Simulation summary

Q: What does mBEEF give for Si substituting for Ge in Ba4GeP (space group Fddd) (1 in 4)?
A: The density of states within about 0.4 eV of the Fermi level is 0.503 states/eV per atom.

Q: What does vdW-DF2 give for the (100) surface plane of Tl2ZnSiTe4 (space group I-42m) (12.5 Å film)?
A: The ionization potential is 5.63 eV.

Q: What does rMS-RPBEl give for I substituting for Te in ZrTe (space group P-6m2) (1 in 18)?
A: The density of states within about 0.4 eV of the Fermi level is 0.350 states/eV per atom.

Q: What does r2SCAN give for Ge substituting for O (site 2 of 3) in Al4CO4 (space group Cmc21) (1 in 16)?
A: The lattice constant a is 5.742 Å, the lattice constant b is 8.592 Å, the lattice constant c is 9.221 Å, the mean distance from the doped site to its 3 nearest neighbours is 2.471 Å and the change in volume per atom is 2.093 %.

Q: What does r2SCAN give for a neutral vacancy on the Li sublattice (site 2 of 2) in LiFeO3 (space group P1) (30-atom cell) (remark: not the ground state)?
A: The mean outward shift of the defect site's first shell of neighbours is 0.029 Å and the largest shift of a host atom is 1.454 Å.

Q: What does PET-MAD-S 1.6 (machine-learned potential) give for Pt4ZnAl3 (space group I4/mmm)?
A: The energy of formation is -0.94 eV per atom.

Q: What does r2SCAN+SOC give for RuTlF6 (space group R-3m)?
A: The largest spin moment on one atom is 2.174 μB and the largest orbital moment on one atom, in size is 0.030 μB.

Task: estimate the r2SCAN+rVV10 result for Ge4TeSe3 (space group Pm-3m).
Answer: volume 22.9 Å³ per atom